CuAu-ordered copper thiogallate [P4̄m2] by HSE06 hybrid DFT -> lowest zone-centre optic mode frequency (negative when imaginary) 87.30 cm^-1
TaNi2Ag [P4/mmm], on the lattice of VNi2Ag by r2SCAN meta-GGA -> lowest zone-centre optic mode frequency (negative when imaginary) 110.3 cm^-1
Ag₃CuNi [Cm], 8 GPa by MACE-MPA-0 (machine-learned potential) -> lowest zone-centre optic mode frequency (negative when imaginary) 107.5 cm^-1
B1 chromium monocarbide, -1.6% biaxial strain parallel to (110) by PET-OMat-S (machine-learned potential) -> lowest zone-centre optic mode frequency (negative when imaginary) 412.8 cm^-1
ZrSeH₂ [R3m] by MACE-MPA-0 (machine-learned potential) -> lowest zone-centre optic mode frequency (negative when imaginary) 157.7 cm^-1
ordered Sc₀.₂₅In₀.₂₅Al₀.₅N [C2/m] by DFT (PBEsol) -> lowest zone-centre optic mode frequency (negative when imaginary) 163.8 cm^-1, average electronic part of the relative permittivity 7.518, isotropic average of the lattice thermal conductivity tensor at 300 K 12.27 W/m·K, average lattice thermal conductivity of the isotopically pure crystal at 300 K 12.28 W/m·K, polarization-averaged long-wavelength refractive index 2.742
ZrSi₅C₆ [R3], in the TiSi₅C₆ lattice by r2SCAN meta-GGA -> lowest zone-centre optic mode frequency (negative when imaginary) 150.5 cm^-1, average electronic part of the relative permittivity 8.284, polarization-averaged long-wavelength refractive index 2.878, birefringence (ne − no) 0.051
TlK₄F₅ [I4] by DFT (PBEsol) -> lowest zone-centre optic mode frequency (negative when imaginary) 31.03 cm^-1, average electronic part of the relative permittivity 2.448, polarization-averaged long-wavelength refractive index 1.565, birefringence (ne − no) 0.038
ZrNaRb₂OF₅ [I4mm] by r2SCAN meta-GGA -> lowest zone-centre optic mode frequency (negative when imaginary) 36.67 cm^-1, average electronic part of the relative permittivity 2.241, polarization-averaged long-wavelength refractive index 1.497, birefringence (ne − no) 0.044
Pb₃BaSe₄ [Cmmm], in the BaPb₃S₄ lattice by r2SCAN meta-GGA -> lowest zone-centre optic mode frequency (negative when imaginary) 34.37 cm^-1
MnCoTe [F-43m], +3% uniaxial strain along [111] by PET-OMat-S (machine-learned potential) -> lowest zone-centre optic mode frequency (negative when imaginary) 167.5 cm^-1
GaAl6As5Sb2 [R3m] by r2SCAN meta-GGA -> lowest zone-centre optic mode frequency (negative when imaginary) 36.67 cm^-1, isotropic average of the lattice thermal conductivity tensor at 300 K 31.99 W/m·K, κph(300 K) perpendicular to the c axis 38.62 W/m·K, κph ∥ c at 300 K 18.72 W/m·K, average lattice thermal conductivity of the isotopically pure crystal at 300 K 32.47 W/m·K